When Pt2Li3Ge2 (space group No. 166) is calculated with r2SCAN meta-GGA, the product of resistivity and electron mean free path along the least favourable axis is 25.9 ×10⁻¹⁶ Ω m².